FeNi14Zn (space group Amm2) | r2SCAN | on-site magnetic moment m_Fe: 3.07 μ_B | on-site magnetic moment m_Zn: -0.04 μ_B
MgZrZn2 (space group P4/mmm) | r2SCAN | imaginary part of the interband dielectric function at 0.5 eV: 25 | imaginary part of the interband dielectric function at 0.75 eV: 20 | imaginary part of the interband dielectric function at 1 eV: 17 | imaginary part of the interband dielectric function at 1.25 eV: 15 | imaginary part of the interband dielectric function at 1.5 eV: 14 | imaginary part of the interband dielectric function at 2 eV: 15
La2YSc (space group C2/m) | r2SCAN | elastic stiffness C11: 65.9 GPa | elastic stiffness C12: 7.5 GPa | elastic stiffness C13: 19.1 GPa | elastic stiffness C22: 69.7 GPa | elastic stiffness C23: 25.2 GPa | elastic stiffness C33: 58.0 GPa
Pm6IrO12 (space group R-3) | r2SCAN | hole eff. mass (ab plane): 5.1 m_e | hole eff. mass (c direction): 8.2 m_e
Ge3As2P (space group C2/m) | r2SCAN+rVV10 | shear modulus of elasticity: 25.2 GPa | modulus of elasticity in tension: 60.4 GPa | Poisson ratio: 0.20 | density ρ: 4.80 g/cm³ | bulk modulus: 21.5 GPa | AU: 4.9
SrPd2AsH (space group Cmcm) | r2SCAN | mean ε2 over 800–2500 nm (interband only, no Drude term): 16
PdV2Se2S4 (space group C2/m) | r2SCAN+rVV10 | shear modulus of elasticity: 24.4 GPa | modulus of elasticity in tension: 62.2 GPa | Poisson ratio: 0.27 | density ρ: 4.94 g/cm³ | bulk modulus: 37.3 GPa | AU: 3.0
Sc2MgAu6 (space group C2/m) | r2SCAN | mean ε2 over 800–2500 nm (interband only, no Drude term): 28
Pm5Re2O12 (space group C2/m) | r2SCAN | distance between the nearest rhenium and oxygen atoms: 1.95 Å | distance between the nearest promethium and oxygen atoms: 2.32 Å
MnGa2I2Br6 (space group C2/m) | r2SCAN+U+rVV10 | antiferromagnetic-to-paramagnetic transition temperature: 2.3 K | T_ord (mean field): 3.2 K | ΘCW: -3.4 K | total magnon bandwidth W_mag: 0.34 meV | fastest spin-wave speed: 0.29 km s⁻¹ | smallest spin wave velocity: 0.16 km s⁻¹
Ba3Sb2S7 (space group C2/c) | HSE06 | calculated Eg: 2.77 eV
ZrVGa2 (space group Pnma) | r2SCAN | volume per atom: 16.8 Å³ per atom
Pd5BiSe (space group P4/mmm) | r2SCAN | CIELAB lightness L*: 80 | CIELAB a* (+ red, − green): 1 | CIELAB yellow-blue coordinate b*: 3 | C*ab: 3
Ba(AsF6)(BF4) (space group Pnma) | r2SCAN | density ρ: 3.44 g/cm³
Cs2K2IrO4 (space group C2/m) | r2SCAN | E_hull: 5 meV per atom | atomization energy per atom: 3.76 eV/atom | density ρ: 5.10 g/cm³ | heat of formation with spin-orbit effects included: -1.367 eV/atom
NdB2C2 (space group P4/mbm) | r2SCAN | K0: 178 GPa
Ca2Au4ZnSi3 (space group P-4m2) | r2SCAN | unscreened free-carrier plasma energy ħω_p: 5.51 eV | smallest principal value of unscreened ħω_p: 5.44 eV | position of the lowest plasmon resonance: 13.92 eV | quasi-static Q_LSPR (−ε1/ε2) at 633 nm: 0.20 | solar absorptance of an opaque sample: 37 % | luminous transmittance T_lum for a 10 nm thin film: 34 %
CdSb2H4F16 (space group P-1) | r2SCAN+rVV10 shifted to the HSE06 gap | index of refraction at 28° to the b-axis for a wavelength of 589 nm: 1.43 | n (λ = 589 nm, E at 24° to a): 1.44 | refractive index (589 nm, 15° from c): 1.46
La3Zn2Ga9 (space group Immm) | r2SCAN | imaginary part of the interband dielectric function at 0.5 eV: 84 | imaginary part of the interband dielectric function at 0.75 eV: 65 | imaginary part of the interband dielectric function at 1 eV: 46 | imaginary part of the interband dielectric function at 1.25 eV: 37 | imaginary part of the interband dielectric function at 1.5 eV: 33 | imaginary part of the interband dielectric function at 2 eV: 28
BaSnTeO6 (space group P-31c) | r2SCAN | heat of formation: -1.96 eV/atom
CoP2O7 (space group P-1) | r2SCAN+U | elastic stiffness C24: 16.5 GPa | elastic stiffness C25: -8.5 GPa | elastic stiffness C26: 16.8 GPa | elastic stiffness C34: -7.0 GPa | elastic stiffness C35: 7.7 GPa | elastic stiffness C36: -7.8 GPa
CrSbS2 (space group R-3m) | r2SCAN | Cr-3d N(EF) per eV per Cr atom: 0.044 | Sb-5s N(EF) per eV per Sb atom: 0.042 | Sb-5p N(EF) per eV per Sb atom: 0.43 | S-3p N(EF) per eV per S atom: 0.027
BaZn4Sn3 (space group P4/mmm), 119Sn Mössbauer spectrum | r2SCAN | average isomer shift relative to CaSnO3 or SnO2: 1.92 mm/s
PtCu2Ga2 (space group C2/m) | r2SCAN | number of 5d electrons per platinum atom in filled states: 9.0 | Pt 5d-band center vs. EF (occupied states): -3.97 eV | number of 3d electrons per copper atom in filled states: 9.7 | Cu 3d-band center vs. EF (occupied states): -3.39 eV | number of 4s electrons per gallium atom in filled states: 1.2 | Ga 4s-band center vs. EF (occupied states): -7.36 eV
Mg9V10O24 (space group P-1) | r2SCAN+U | valence band effective density of states Nv at room temperature: 4.8e+20 cm⁻³ | energy offset ΔE to the next same-spin valence band: 0.40 eV | separation of the valence-band edges of the two spin channels: 0.59 eV
LiNi2Sn (space group Fm-3m) | r2SCAN | Ni-3d N(EF) per eV per Ni atom: 0.77 | Sn-5s N(EF) per eV per Sn atom: 0.050 | Sn-5p N(EF) per eV per Sn atom: 0.45
HfCo6P4 (space group P-6m2) | r2SCAN | on-site magnetic moment m_Hf: 0.09 μ_B
RbLiNpSe3 (space group Cmcm) | r2SCAN+rVV10 | energy offset ΔE to the next same-spin valence band: 0.00 eV
Mg2HfS4 (space group P4122) | r2SCAN | electron density-of-states effective mass: 0.70 m_e | effective density of states in the conduction band at room temperature: 1.5e+19 cm⁻³ | E_CB2 − E_CB1: 0.46 eV | mh*: 1.5 m_e | m*_DOS,h: 3.5 m_e | valence band effective density of states Nv at room temperature: 1.6e+20 cm⁻³
Ca5Al2 (space group R-3m) | r2SCAN | Ca-3d N(EF) per eV per Ca atom: 0.18 | Al-3p N(EF) per eV per Al atom: 0.44
LaRh5SbP2 (space group P4/mmm) | r2SCAN | shear modulus of elasticity: 25.9 GPa | modulus of elasticity in tension: 73.7 GPa | Poisson ratio: 0.42 | density ρ: 8.42 g/cm³ | bulk modulus: 158 GPa | AU: 22
TlUV2O8 (space group P-3m1) | r2SCAN+U | electron density-of-states effective mass: 3.0 m_e | effective density of states in the conduction band at room temperature: 1.3e+20 cm⁻³ | energy distance to the next-lowest conduction band with the same spin orientation: 0.00 eV | absolute energy difference between the majority- and minority-spin conduction band edges: 0.27 eV | m*_DOS,h: 22 m_e | valence band effective density of states Nv at room temperature: 2.6e+21 cm⁻³